## Rh2O3(II)-type Fe2O3 in Pbcn, (100) surface, 3.4 Å film
MACE-MPA-0 (machine-learned potential) results
γ_surf: 0.83 J/m2
observed: Fe2O3 (R-3c): mean surface energy 1.357 J/m²

## Sc2TeSe in P-6m2, (11-20) surface, 5.8 Å film
HISS results
remark: doubtful: it includes the strain energy of another functional's geometry
γ_surf: 0.81 J/m2